Simulation summary

FeMnNi9Pt [P4mm], biaxially strained by -3.6% in the (001) plane | GGA-PBEsol | (001) out-of-plane strain: 4.048 %
Al3Co6Hf2Mo [P4/mmm], biaxially strained by +1.2% in the (001) plane | GGA-PBEsol | (001) out-of-plane strain: -1.118 %
BMg3N3 [P4/mmm], biaxially strained by +2% in the (001) plane | HSE | (001) out-of-plane strain: -0.712 %
Co3Al2 [P4/mmm], +0.5% biaxial strain in the (001) plane | GGA-PBEsol | (001) out-of-plane strain: -0.679 %
tetragonal O3SnSr [I4/mcm], biaxially strained by -3% in the (001) plane | HSE | (001) out-of-plane strain: 2.285 %
I2La2Pb [R-3m], biaxially strained by -1% in the (001) plane | HSE06+D3 | (001) out-of-plane strain: 0.762 %
Al4Co5 [I4/mmm], biaxially strained by -3% in the (001) plane | GGA-PBEsol | (001) out-of-plane strain: 3.518 %
Cu8ScSi8U3 [I4mm], biaxially strained by +1.5% in the (001) plane | GGA-PBEsol | (001) out-of-plane strain: -1.894 %